Compound & Case & Functional & Remark & Energy difference from the AbbA BaC stacking order [meV per unit cell] & vdW gap d_vdW (atomic plane to atomic plane) [Å] & Electrostatic potential step Δφ across the slab (vacuum above minus below) [mV] \\
\hline
antiparallel bilayer of MgCl2 on GaS with its upper layer shifted 1/6 of the cell's long diagonal from AbbA AcB stacking & sites lettered from the bottom, anions in capitals, strained to a common lattice, AbbA BaC is at 1/3 & r2SCAN+rVV10 & not checked against measurements & 32.30 & 3.513 & 53.5 \\